strontium calcium selenide SrCa5Se6 [C2/m, monoclinic] / r2SCAN+D3(BJ) / formation energy per atom -2.36 eV/atom
Ta3Si5C8 [P3m1, trigonal] / rSCAN / formation energy per atom -0.07 eV/atom